| formula | space group | case | functional | remark | result |
|---|---|---|---|---|---|
| RbAgSnBi₂ | C2/m | - | r²SCAN | - | formation energy per atom -0.16 eV atom⁻¹ |
| Ca₂MnRuO₆ | P2₁/c | - | r²SCAN | - | shear modulus G 89 GPa; modulus of elasticity in tension 228 GPa |
| CoIr(202̄1) surface | P6₃/mmc | - | r²SCAN | - | workfunction 5.04 eV |
| Ga3CrTe6 | P21/m | - | HSE06+D3 | - | formation energy per atom -0.41 eV atom⁻¹ |
| CuFeInO₄ | P2/m | - | r2SCAN+U | - | calculated energy gap 1.83 eV |
| Ru₂VO₆ | P2₁/c | - | r2SCAN+U | - | maximum local moment m_max 0.89 μB; magnetic polarization J 0.00 T; E(lowest non-FM order) − E(FM) -54 meV per magnetic atom |
| BeWN2 | R3m | (0001) surface | r²SCAN | may be polar | E_surf 2.37 J/m2 |
| Ti₃PtP₂ | Cmcm | - | r2SCAN+rVV10 | - | net magnetic moment μ 0.00 μB per atom |
| CaBiFeO₄ | Pna2₁ | - | r2SCAN+U | - | volumetric mass density 5.70 g/cm³; signed distance to the hull of all other phases (positive above) 34 meV atom⁻¹ |
| InWO | P3̄ | - | r2SCAN+rVV10 | - | formation energy per atom -1.01 eV atom⁻¹ |
| K₃Mn₅Al₂Ge₂O₁₈ | P2₁ | - | r2SCAN+rVV10 | - | volume 13.4 Å³ per atom |
| GeSiSe4 | P21/c | - | r²SCAN | - | calculated direct gap Eg^dir 1.90 eV |
| CaLa₂PtO₆ | P2₁/m | without spin polarization | r²SCAN | - | formation energy per atom -2.73 eV atom⁻¹ |
| BeSc₂GaZrN₅ | P3m1 | - | r²SCAN | - | shear modulus G 99 GPa; modulus of elasticity in tension 255 GPa |
| Fe₃O₂F₅ | P2₁/c | - | r2SCAN+U | - | volume 11.6 Å³ per atom |
| Ca₈La₄Ni₃Ti₆N₁₈ | I4/mmm | - | r²SCAN | the magnetic order is undecided | net magnetic moment μ 0.06 μB per atom |
| W₂MnB₄ | Immm | double counting: fixed, bands: r2scan, kelvin: 600 | r2SCAN+DMFT at 600 K with a fixed double counting | - | minimum of the magnetic-ion character at the VBM and at the CBM (DMFT, 0 if gapless or if the gap is set by a wide band) 0.00 % |
| Ni₂CrO₅ | I4₁/amd | - | HSE06 | - | calculated energy gap 1.46 eV |
| Mn3FeB16 | P2/m | - | r²SCAN | - | formation energy per atom -0.20 eV atom⁻¹ |
| Mn₂AlO₂F₃ | Pnma | - | r2SCAN+U | - | formation energy per atom -2.92 eV atom⁻¹ |
| α-CF₄ | - | - | DD-RSH-CAM | - | calculated energy gap 17.84 eV |
| FeCoAl₄ | P4/mmm | without spin polarization | r²SCAN | - | shear modulus G 104 GPa; modulus of elasticity in tension 257 GPa |
| SrCd₂Te₂O₇ | C2 | - | r²SCAN | - | compression modulus 61 GPa |
| Rh₅As₂ | P6₃/mmc | - | r2SCAN+rVV10 | - | calculated energy gap 0.00 eV |